DFT results

PET-OMat-S (machine-learned potential) run on ordered Ta₀.₅Nb₀.₅C (P6̄m2), (0001) biaxial strain, ε∥ = -2.4%, ε⊥ = 0 (remark: without LO-TO splitting) finished: maximum zone-center phonon frequency (no LO-TO splitting) = 686 cm⁻¹
revPBE run on TiCoNiAl (Pmmm) (remark: without LO-TO splitting) finished: maximum zone-center phonon frequency (no LO-TO splitting) = 340 cm⁻¹